First-principles data

compound & system & functional & remark & result \\
\hline
alpha-cristobalite SiO$_{2}$ (101) surface carrying 4.9 × 10¹⁴ single silanols/cm² & band of the Hf-O stretch of OH bonded to Hf (the lower in wavenumber of 2 such; one mode per cell) at the reacting site after the step O-HfCl2(OH)* + H2O → O-HfCl(OH)2* + HCl (earlier: HfCl4 binds at O-H and loses Cl as HCl, then H2O replaces the grafted group's Cl with OH, releasing HCl), in-plane cell area of 1.6 nm² & DFT-PBEsol & not checked against measurements; the product may have lower forms; rough, from few k-points & sum of the two in-plane components of the infrared intensity per cell 230 km/mol \\
clean Mo(110) surface & band of the symmetric C-H stretch of CH3 bonded to N (one mode per cell) at the reacting site after the step SiMe3(NMe2) → SiMe3* + NMe2*, in-plane cell area of 1.1 nm² & r²SCAN+rVV10 & not checked against measurements; the product may have lower forms & I$_{IR}$ per cell (E ⊥ surface) 0.9 km/mol \\
otherwise H-saturated Si(111) surface & band of the bend of SiH bonded to three Si (4 modes per cell) at the reacting site after the step SiHCl3(g) → SiHCl2* + Cl* (at two neighbouring top atoms (bare Si and bare Si)), in-plane cell area of 1.2 nm² & DFT-PBEsol & not checked against measurements; the product may have lower forms & I$_{IR}$ per cell (E ⊥ surface) 0.1 km/mol \\
clean Ru(0001) surface & band of the up-and-down vibration of H bonded to three Ru (the lower in wavenumber of 2 such; one mode per cell) at the reacting site after the step SiH2* → SiH* + H* (earlier: SiH4 dissociates at its bond to H, then the fragment gives H to the face), in-plane cell area of 1.0 nm² & r²SCAN+rVV10 & not checked against measurements; one H had left the Si atom beforehand, which the equation doesn't show; the product may have lower forms & I$_{IR}$ per cell (E ⊥ surface) 0.1 km/mol \\
β-Si$_{3}$N$_{4}$(0001) with 6.0 NH$_{2}$/nm² and 6.0 NH/nm² & band of the Si-N stretch of NH2 bonded to Si (3 modes per cell) at the reacting site before the step N-H* + Hf(OMe)4 → N-Hf(OMe)3* + MeOH, in-plane cell area of 1.5 nm² & rev-vdW-DF2 & not checked against measurements & I$_{IR}$ per cell (E ⊥ surface) 55 km/mol \\
bare W(110) & band of the in-plane vibration of H bonded to three W (mixed with the up-and-down vibration of H bonded to three W; the higher in wavenumber of 2 such; 2 modes per cell) at the reacting site after the step H2 → H* + H* (H2 dissociates at a bond to H), 1.1 nm² cell & DFT-PBEsol & not checked against measurements; the product may have lower forms & I$_{IR}$ per cell (E ⊥ surface) 0.0 km/mol \\
hydroxylated monoclinic HfO2(001), with 7.6 bridging OH per nm² & band of the antisymmetric Hf-O stretch of O bonded to three Hf (mixed with the Hf-O stretch of O bonded to two Hf; the 3rd highest in wavenumber of 3 such; one mode per cell) at the reacting site after the step O-H* + (O)2HfCl2* → (O)3HfCl* + HCl (earlier: HfCl4 binds at O-H and loses Cl as HCl, then the grafted group loses Cl as HCl to another O-H; one surface proton had also moved), 1.1 nm² cell & r²SCAN+rVV10 & not checked against measurements; the product may have lower forms & I$_{IR}$ per cell (E ⊥ surface) 0.0 km/mol \\
amorphous InGaZnO4 with 6.9 OH per nm² & band of the rock of CH3 bonded to Ga (mixed with the Ga-O stretch of OH bonded to Ga; the lower in wavenumber of 2 such; 2 modes per cell) at the reacting site before the step O-GaMe2* + H2O → O-GaMe(OH)* + CH4 (earlier: GaMe3 binds at O-H and loses Me as CH4), 1.2 nm² cell & r²SCAN+rVV10 & not checked against measurements; one small patch, and a learned potential made the glass & I$_{IR}$ per cell (E ⊥ surface) 4.7 km/mol \\